DFT results

With r2SCAN+rVV10, we obtain for Si$_{2}$H$_{6}$ adsorbed on the clean, buckled-dimer Si(100)-p(2×2) surface (adsorbed without dissociation, 0.85/nm²) (remark: at best metastable, as a reacted form is lower in r2SCAN+rVV10) a vacuum level shift upon adsorption of -0.52 eV.